Task: estimate the GGA-PBE result for a neutral vacant S site in Hf2CS (R-3m, No. 166) (28-atom cell).
Answer: mean outward shift of the defect site's first shell of neighbours -0.026 Å and largest shift of a host atom 0.030 Å

Task: estimate the r²SCAN result for a neutral Bi vacancy in Au2Bi (Fd-3m) (24-atom cell).
Answer: mean outward shift of the defect site's first shell of neighbours -0.062 Å and largest shift of a host atom 0.140 Å

Task: estimate the GGA-PBEsol result for a neutral vacant Si site (site 6 of 7) in Ge5Si7 (P3m1, No. 156) (36-atom cell).
Answer: mean outward shift of the defect site's first shell of neighbours -0.554 Å and largest shift of a host atom 2.117 Å

Q: What does GGA-PBEsol give for a neutral vacant Ga site (site 2 of 2) in InGa2AlSb4 (indium gallium aluminum antimonide) (Pmm2, No. 25) (under -1.6% of biaxial strain in the (001) plane ({001} on the underlying tetragonal axes), 32-atom cell)?
A: The mean outward shift of the defect site's first shell of neighbours is -0.397 Å and the largest shift of a host atom is 0.478 Å.

Task: estimate the GGA-PBE result for a neutral vacant O site (next to 1 Ge and 2 Si) in ordered Ge0.5Si0.5O2 (P2_1/c, No. 14) (36-atom cell).
Answer: mean outward shift of the defect site's first shell of neighbours -0.022 Å and largest shift of a host atom 0.313 Å

Task: estimate the r2SCAN+D3(BJ) result for a neutral vacant Zn site (site 3 of 3) in Zn3In2S6 (zinc indium sulfide) (P3m1, No. 156) (33-atom cell).
Answer: mean outward shift of the defect site's first shell of neighbours -0.076 Å and largest shift of a host atom 0.264 Å

Task: estimate the r2SCAN+rVV10 result for a neutral W-on-Te antisite defect (site 2 of 2) in WSTe (P-6m2, No. 187) (36-atom cell).
Answer: mean outward shift of the defect site's first shell of neighbours -0.171 Å and largest shift of a host atom 0.172 Å

Task: estimate the GGA-PBEsol result for a neutral Al-on-Ag antisite defect in intermetallic AgAl6 (C2/m, No. 12) (28-atom cell).
Answer: mean outward shift of the defect site's first shell of neighbours -0.010 Å and largest shift of a host atom 0.029 Å

Task: estimate the DFT-LDA result for a neutral vacant Ti site in TiVSi4 (titanium vanadium silicide) (P2/c, No. 13) (24-atom cell).
Answer: mean outward shift of the defect site's first shell of neighbours -0.040 Å and largest shift of a host atom 0.135 Å

Q: What does GGA-PBEsol give for a neutral Al vacancy (next to 4 Al and 3 Rh) in Rh2Al5 (P63/mmc) (28-atom cell)?
A: The mean outward shift of the defect site's first shell of neighbours is -0.032 Å and the largest shift of a host atom is 0.107 Å.

Q: What does GGA-PBEsol give for a neutral vacant Br site (site 1 of 2) in cesium tetrafluorobromate (CsBrF4) (Immm, No. 71) (24-atom cell)?
A: The mean outward shift of the defect site's first shell of neighbours is -0.013 Å and the largest shift of a host atom is 0.490 Å.

Task: estimate the GGA-PBE result for a neutral vacant Si site in SnGeSi2O8 (Cmmm, No. 65) (24-atom cell).
Answer: mean outward shift of the defect site's first shell of neighbours 0.171 Å and largest shift of a host atom 0.308 Å

Task: estimate the GGA-PBEsol result for a neutral vacant Sn site (6-fold site) in Hf3Sn3N8 (hafnium tin nitride) (R-3m, No. 166) (28-atom cell).
Answer: mean outward shift of the defect site's first shell of neighbours 0.136 Å and largest shift of a host atom 0.139 Å

Q: What does GGA-PBE give for a neutral vacant Hf site in C15 HfFe2 (Fd-3m, No. 227) (24-atom cell)?
A: The mean outward shift of the defect site's first shell of neighbours is -0.037 Å and the largest shift of a host atom is 0.264 Å.

Task: estimate the rev-vdW-DF2 result for a neutral vacant Ge site (site 2 of 2) in ScGe2SbTe5 (P3m1, No. 156) (36-atom cell).
Answer: mean outward shift of the defect site's first shell of neighbours -0.001 Å and largest shift of a host atom 0.461 Å

Q: What does GGA-PBEsol give for a neutral Nb vacancy in NbMoCN (P3m1) (36-atom cell)?
A: The mean outward shift of the defect site's first shell of neighbours is 0.059 Å and the largest shift of a host atom is 0.087 Å.

Task: estimate the GGA-PBEsol result for a neutral Mg-on-Zn antisite in Mg3Zn2O5 (C2/m) (30-atom cell).
Answer: mean outward shift of the defect site's first shell of neighbours -0.024 Å and largest shift of a host atom 0.031 Å

Q: What does r²SCAN give for a neutral Al vacancy (site 3 of 3) in MgAl2 (Cmmm) (36-atom cell)?
A: The mean outward shift of the defect site's first shell of neighbours is -0.033 Å and the largest shift of a host atom is 0.265 Å.

Q: What does PBE+D3(BJ) give for a neutral vacant Hf site (site 4 of 4) in Hf4S2Se3Te3 (P3m1, No. 156) (36-atom cell)?
A: The mean outward shift of the defect site's first shell of neighbours is 0.069 Å and the largest shift of a host atom is 0.858 Å.

Task: estimate the rev-vdW-DF2 result for a neutral vacant Pb site (site 1 of 4) in SnPb4S3Te2 (Cm, No. 8) (30-atom cell).
Answer: mean outward shift of the defect site's first shell of neighbours 0.029 Å and largest shift of a host atom 0.463 Å

Task: estimate the r²SCAN result for a neutral Te-on-In antisite defect in chalcopyrite silver indium telluride (32-atom cell).
Answer: mean outward shift of the defect site's first shell of neighbours 0.201 Å and largest shift of a host atom 0.236 Å

Task: estimate the GGA-PBEsol result for a neutral C-on-S antisite in Na4CaCS (P-6m2) (28-atom cell).
Answer: mean outward shift of the defect site's first shell of neighbours -0.095 Å and largest shift of a host atom 0.133 Å

Q: What does r²SCAN give for a neutral Ti vacancy (15-fold site) in Ti5Si3 (P63/mcm) (32-atom cell)?
A: The mean outward shift of the defect site's first shell of neighbours is 0.005 Å and the largest shift of a host atom is 0.043 Å.

Q: What does DFT-LDA give for a neutral Zr-on-Ti antisite in Sr3ZrTi2O9 (P-3m1) (30-atom cell)?
A: The mean outward shift of the defect site's first shell of neighbours is 0.087 Å and the largest shift of a host atom is 0.114 Å.

Task: estimate the GGA-PBE result for a neutral Al-on-As antisite defect in In2AlP2As (P3m1, No. 156) (24-atom cell).
Answer: mean outward shift of the defect site's first shell of neighbours 0.030 Å and largest shift of a host atom 0.098 Å

Q: What does GGA-PBEsol give for a neutral vacant In site in ordered In0.5Al0.5Sb (Pmn2_1, No. 31) (32-atom cell)?
A: The mean outward shift of the defect site's first shell of neighbours is -0.472 Å and the largest shift of a host atom is 0.577 Å.

Q: What does GGA-PBEsol give for a neutral vacant Zn site in zinc silicon arsenide (ZnSiAs2) (I2_12_12_1, No. 24) (under -1% of biaxial strain in the (100) plane (on the ordered crystal's own axes), 32-atom cell)?
A: The mean outward shift of the defect site's first shell of neighbours is -0.260 Å and the largest shift of a host atom is 0.275 Å.

Q: What does GGA-PBEsol give for a neutral Si-on-Fe antisite defect in epsilon-iron monosilicide (32-atom cell)?
A: The mean outward shift of the defect site's first shell of neighbours is 0.023 Å and the largest shift of a host atom is 0.160 Å.

Q: What does GGA-PBE give for a neutral As vacancy (site 2 of 2) in In4PAs3 (I-42m) (32-atom cell)?
A: The mean outward shift of the defect site's first shell of neighbours is -0.071 Å and the largest shift of a host atom is 0.563 Å.

Q: What does GGA-PBEsol give for a neutral Zr-on-Ge antisite (site 2 of 2) in HfZrGe2O8 (I-4) (24-atom cell)?
A: The mean outward shift of the defect site's first shell of neighbours is 0.186 Å and the largest shift of a host atom is 0.190 Å.

Q: What does GGA-PBEsol give for a neutral P vacancy (4-fold site) in CuP2 (P21/c) (24-atom cell)?
A: The mean outward shift of the defect site's first shell of neighbours is -0.020 Å and the largest shift of a host atom is 0.552 Å.

Task: estimate the GGA-PBEsol result for a neutral Zr-on-Hf antisite defect in ordered Hf0.5Zr0.5C (R-3m, No. 166) (28-atom cell).
Answer: mean outward shift of the defect site's first shell of neighbours 0.012 Å and largest shift of a host atom 0.012 Å